Calculated properties

Calculations on HfO₂:(Y,V) in the polar Pca2₁ phase, on 3.12% and 3.12% of cation sites respectively (0 GPa, Hf₃₀YVO₆₄ quasirandom supercell, single configuration, single domain, 1-axis on the long axis, 3-axis on the polarization vector as defined from cubic fluorite) with DFT-LDA (remark: not checked against measurements) yield a d33 of -4.6 pm/V, a d31 of -9.8 pm/V, a d32 of -3.4 pm/V, a d15 of -8.3 pm/V, a d24 of 3.8 pm/V and a d33,f of a substrate-clamped film along the c axis of -7.28 pm/V.

Calculations on a free-standing (011) film of 8 cation layers cut from polar orthorhombic (Pca21) ZrO2 (polar axis c, with 1 × (3 O replaced by 2 N) on each face per 38 Å² cell) with one-shot HSE06 on r2SCAN+rVV10 orbitals and geometries (remark: not checked against measurements; includes the effect of the field from its faces' net charge; the bare film is only metastable) yield an E_sub per 2 N replacing 3 O (bare film reference, NH₃ source, H₂O by-product, negative if favorable) of 3.667 eV.

With HSE06 on r2SCAN geometries, we obtain for interstitially incorporated Co in amorphous MgAl₂O₄ (Fermi level at the middle of the band gap) (remark: not checked against measurements; a learned potential made the glass) a charge state with the lowest formation energy of 2 e.

With HSE06 hybrid DFT, we obtain for a Bi_S center in ordered GeSe₀.₇₅S₀.₂₅ [P1̄] (atomically ordered alloy) (remark: a further charge may be stable; not checked against measurements) a lowest thermodynamically stable charge state of -1 e.

Calculations on a Tc_Sn center in tetragonal rutile SnO₂ (charge +1, spin 1, about C2h symmetry, nucleus: O with 1 Tc at 1.95 Å and 2 Sn at 2.14 Å, 1.95 Å from the atom with the most spin, mean of 2 alike) with r2SCAN on HSE06 geometries (remark: in a test radical the isotropic part was over 25% off the all-electron value) yield a ¹⁷O Fermi contact term of 0.97 MHz and an A_dip(¹⁷O) (A∥ = A_iso + 2A_dip) of -3.15 MHz.

Calculations on the Pt-Al compound PtAl₂ [Fm3̄m] (fluorite phase, (001)[110] shear deformation with the remaining strain components free to relax) with r2SCAN meta-GGA (remark: past the first instability in r2SCAN) yield a lowest Christoffel eigenvalue ρv² over all propagation directions at 10.5% shear strain of 4.7 GPa, a lowest Christoffel eigenvalue ρv² over all propagation directions at 14% shear strain of -0.2 GPa, a lowest Christoffel eigenvalue ρv² over all propagation directions at 17.5% shear strain of -16.8 GPa, a lowest Christoffel eigenvalue ρv² over all propagation directions at 28% shear strain of -16.7 GPa and a lowest Christoffel eigenvalue ρv² over all propagation directions at 42% shear strain of -18.6 GPa.

Calculations on the reaction O-GaMe2* + iPrOH → O-GaMe(OiPr)* + CH4 (co-reactant's ligand exchange; following O-H* + GaMe3 → O-GaMe2* + CH4; the grafted Ga is bonded to one O and one OH of the surface) on α-cristobalite SiO₂(101) slab with 4.9 single Si–OH groups per square nanometer of surface (simulation cell of area 1.63 nm²) with rev-vdW-DF2//r2SCAN+rVV10 (remark: not checked against measurements) yield a reactant adsorption energy (negative if bound) of -0.95 eV, an E_rxn (non-interacting reactants to non-interacting products) of -0.89 eV, a reaction energy from separated reactants to separated products at the most favorable site found of -1.23 eV, a ΔE_rxn from separated reactants to products still adsorbed on the surface of -0.86 eV and a ΔE_des (gaseous product) of -0.02 eV.

Calculations on a V_S-N_S pair in 2H-WS₂ (2H polytype, at the measured lattice, charge +1, C3v symmetry, local vibrational mode: the highest of 2, 2-fold degenerate) with r2SCAN meta-GGA yield a kinetic energy distribution (KED) fraction for the N atom in the defect of 0.96.